DFT results

[DFT-PBEsol] ordered TaPtS3Te0.5Se0.5 [Cm, No. 8]: ρ = 8.104 g/cm³, average nearest-neighbor distance ⟨dNN⟩ = 2.429 Å, unit-cell parameter a = 11.44 Å, b lattice parameter = 6.967 Å, lattice constant c = 8.052 Å, cell angle beta (conventional cell) = 132.7 deg
[r²SCAN+D3(BJ)] ordered ZrI2.5Br0.5 [Amm2, No. 38]: ρ = 4.932 g/cm³, average nearest-neighbor distance ⟨dNN⟩ = 2.832 Å, unit-cell parameter a = 6.532 Å, b lattice parameter = 12.79 Å, lattice constant c = 7.230 Å, mean Br-site bond distance (CN = 2) = 2.694 Å
[DFT (r2SCAN)] Zn2InSb2 (zinc indium antimonide) [Fmm2, No. 42]: ρ = 6.309 g/cm³, average nearest-neighbor distance ⟨dNN⟩ = 2.720 Å, unit-cell parameter a = 10.83 Å, b lattice parameter = 12.64 Å, lattice constant c = 7.521 Å, closest interatomic contact involving indium = 3.112 Å
[DFT (r2SCAN)] intermetallic Ag5Zn3 [P4/mmm, No. 123]: ρ = 9.479 g/cm³, average nearest-neighbor distance ⟨dNN⟩ = 2.769 Å, unit-cell parameter a = 2.860 Å, lattice constant c = 15.75 Å, Zn-site bond distance averaged over the first neighbor shell = 2.792 Å